Compound  Space group  Case  Functional  Remark  Total magnetic moment per atom [μB/atom]
copper fluorosilicate (CuSiF6)  P-1  -  vdW-DF  -  0.12
(10-10)-oriented Co5Mo surface  P-62m  11.3 Å thin film  LDA  -  0.73
(110)-oriented MnCuBaSe3 surface  Cmcm  7.6 Å thin film  optB88-vdW  -  0.67
PtCo4Ir2  Imm2  -  r²SCAN  -  1.33
NiPtFe4  -  slab model of the (110) surface, ≈8-Å-thick layer with the outermost Fe substituted by Co, indices in the ordered crystal's lattice basis  r²SCAN  -  1.81
(11-20)-oriented WMnBaO6 surface  P312  10.2 Å thin film  HSE06  -  0.33
AlTi5Rh2Cu4  I4mm  -  r²SCAN  -  0.30
Au4VHf  P4/mmm  -  LDA  -  0.29
(110)-oriented Ni3PdFe2Mn2 surface  P4/mmm  9.3 Å thin film  r²SCAN  -  2.07
(010)-oriented Cr4N surface  Fdd2  4.6 Å thin film  LDA  doubtful  0.21
NiK2O2  -  slab model of the (110) surface, ≈11-Å-thick layer  r²SCAN  -  0.40
Fe2Zr4As3  Amm2  -  LDA  -  0.33